CoMnSeO6 (C2/c, #15) by r2SCAN+U shifted to the HSE06 gap -> refractive index for 589 nm light polarised at an angle of 19° to the a-axis 2.49, refractive index n_b at 589 nm 3.09, RI at 589 nm (23° from the c axis) 3.13